Computed values

Within r²SCAN, Ba$_5$(BO$_3$)$_3$Cl [C222$_1$] is found to have a largest linear electro-optic coefficient of 0.14 pm/V, a maximum electro-optic figure of merit n³r of 0.75 pm/V and a largest n³r divided by the dielectric constant along the field of 0.07 pm/V.

Within r²SCAN, NaNd$_3$GeS$_7$ [P6$_3$] is found to have a largest linear electro-optic coefficient of 1.01 pm/V, a maximum electro-optic figure of merit n³r of 17.0 pm/V and a largest n³r divided by the dielectric constant along the field of 0.92 pm/V.

NdP$_3$O$_9$·3H$_2$O [P-6] was studied in r²SCAN, where its largest linear electro-optic coefficient equals 0.87 pm/V, its maximum electro-optic figure of merit n³r equals 3.37 pm/V and its largest n³r divided by the dielectric constant along the field equals 0.52 pm/V.

Within r²SCAN, YBi(PO$_4$)$_2$ [I-4m2] is found to have a largest linear electro-optic coefficient of 2.74 pm/V, a maximum electro-optic figure of merit n³r of 16.9 pm/V and a largest n³r divided by the dielectric constant along the field of 1.02 pm/V.

Within r2SCAN and r2SCAN+rVV10, AgGaGeSe$_4$ [I-4] is found to have a largest linear electro-optic coefficient of 5.94 pm/V, a maximum electro-optic figure of merit n³r of 116 pm/V and a largest n³r divided by the dielectric constant along the field of 11.8 pm/V.

CdBeS$_2$ [Pmc2$_1$] was studied in r²SCAN, where its largest linear electro-optic coefficient equals 1.89 pm/V, its maximum electro-optic figure of merit n³r equals 23.7 pm/V and its largest n³r divided by the dielectric constant along the field equals 2.66 pm/V.

Within r2SCAN and r2SCAN+rVV10, Ge$_2$P$_2$S$_6$ [Pc] is found to have a largest linear electro-optic coefficient of 10.9 pm/V, a maximum electro-optic figure of merit n³r of 164 pm/V and a largest n³r divided by the dielectric constant along the field of 11.3 pm/V.

Zn$_2$MoO$_4$(TeO$_3$) [P2$_1$] was studied in r²SCAN, where its largest linear electro-optic coefficient equals 3.90 pm/V, its maximum electro-optic figure of merit n³r equals 31.2 pm/V and its largest n³r divided by the dielectric constant along the field equals 3.15 pm/V.